First-principles data

- rhombohedral Rb2CdSnCl6 in R-3: DFT-LDA CBM effective mass 0.38 m_e
- monoclinic HfSn2S4Se2 in C2/m, freestanding sheet, layer count 3: HSE12s CBM effective mass 0.60 m_e
- orthorhombic SrThBr6 in Pmma: rVV10 (remark: doubtful) CBM effective mass 5.68 m_e
- orthorhombic Cu2GeS2Te in Imm2: PBEsol+U CBM effective mass 0.24 m_e
- monoclinic Ca2ZrSnN4 in P2/m: revTPSS CBM effective mass 0.40 m_e
- cubic Mg4SeO3 in Pm-3m: vdW-DF2 CBM effective mass 0.26 m_e
- rhombohedral InAl4AsSb4 in R3m: r2SCAN+D3(BJ)-ATM CBM effective mass 0.11 m_e
- orthorhombic Ba3SrO4 in Cmmm: HSE06 hybrid DFT (remark: doubtful) CBM effective mass 0.51 m_e
- InGeTe3 in R-3: HSEsol CBM effective mass 0.11 m_e
- Ti2Pd2GaBi in I-42d: optB86b-vdW CBM effective mass 0.84 m_e
- rhombohedral Ca4MgTe5 in R-3m: DFT (PBEsol) CBM effective mass 0.35 m_e
- monoclinic Lu3ScH4O4Se4 in Cm: DFT (PBEsol) CBM effective mass 1.20 m_e
- PbZnTe2 in P3m1: r2SCAN+D3(BJ) CBM effective mass 0.10 m_e
- RhAsP in P21: rSCAN CBM effective mass 1.60 m_e
- monoclinic Ga4AlN3P2 in C2: r2SCAN meta-GGA CBM effective mass 0.17 m_e
- rhombohedral SnZnSSe in R3m: DFT-LDA (remark: doubtful) CBM effective mass 0.14 m_e
- triclinic Rb3K5Pd4S4Se4 in P1: r2SCAN meta-GGA (remark: doubtful) CBM effective mass 0.66 m_e
- monoclinic Lu2Ge2O7 in C2/m: r2SCAN meta-GGA CBM effective mass 0.41 m_e
- monoclinic MnRhCl6 in C2: MS-PBEl (remark: doubtful) CBM effective mass 2.90 m_e
- monoclinic RbKBi2O4 in C2: r2SCAN meta-GGA CBM effective mass 0.71 m_e
- orthorhombic SnO in Pca2_1, freestanding sheet, 1L nanosheet: r2SCAN+rVV10 CBM effective mass 0.71 m_e
- orthorhombic Cs4Au2AsP in Amm2: DFT (PBEsol) CBM effective mass 0.38 m_e
- MgAg2GeO4 in I-4: TM (remark: doubtful: the gap is so narrow that the bands may be inverted) CBM effective mass 0.24 m_e
- WMoSSe3 in P21/m, sheet, 1 layer: HISS CBM effective mass 0.37 m_e